compound, system, functional, remark, Bader charge of Cu (ground state) [e], "Bader charge of Cu (with the core hole, counting its charge) [e]"
Cu(111) (clean surface), "surface Cu atom (bonded to 9 Cu, and to C of the adsorbate; 0.2 Å above the adsorbate-free surface's top heavy atom) beside the adsorbed product of the step Cu(acac)2 → Cu(acac)* + acac*, adsorbate coverage of 1.14 per nm²", r2SCAN on r2SCAN+rVV10 geometries, the product may have lower forms, 0.11, 0.60